{"compound": "Al₃RhO₆", "space_group": "R3", "method": "PBEsol, Reuss's bound at 300 K", "PBEsol Reuss bulk modulus KR at 300 K [GPa]": 231.8}
{"compound": "LaMnGa", "space_group": "Amm2", "method": "GGA-PBE", "E_form [eV atom⁻¹]": -0.22}
{"compound": "Eu(OH)₂", "space_group": "P3̄m1", "method": "r2SCAN+U, with Eu²⁺ and U = 5 eV", "energy position of the first unoccupied 4f state from r²SCAN+U [eV]": 13.5, "energy position of the topmost occupied 4f state from r²SCAN+U [eV]": 2.9}
{"compound": "Cs₃InAs₂", "space_group": "Ibam", "method": "r2SCAN+rVV10", "net magnetization [μB per atom]": 0.00}
{"compound": "ZrCoSn", "space_group": "P6̄2m", "method": "r²SCAN", "K0 [GPa]": 141}
{"compound": "Y2NbBe4S", "space_group": "P3m1", "method": "r²SCAN", "E_form [eV atom⁻¹]": -0.44}
{"compound": "RbP₃O₈", "space_group": "P1", "method": "r²SCAN", "volume [Å3/atom]": 18.7}
{"compound": "LiMnAs", "space_group": "P4/nmm", "method": "r²SCAN", "E_form [eV atom⁻¹]": -0.59}
{"compound": "CaFeAs2", "space_group": "P21/m", "method": "r²SCAN", "E_form [eV atom⁻¹]": -0.74}
{"compound": "CaNi₄Mn₃O₈", "space_group": "R3̄m", "method": "r²SCAN", "E_form [eV atom⁻¹]": -1.68}
{"compound": "CaPbCdCl₆", "space_group": "P6̄", "method": "r2SCAN+rVV10", "net magnetization [μB per atom]": 0.00}
{"compound": "Rb₅Nb₄VO₁₅", "space_group": "P1", "method": "r2SCAN+rVV10", "volume [Å3/atom]": 15.2}